## In9Sn2Bi in P4/mmm, neutral V_In (site 1 of 4), 24-atom host supercell, chemical potentials taken from the elemental phases
r²SCAN results
formation energy: 0.26 eV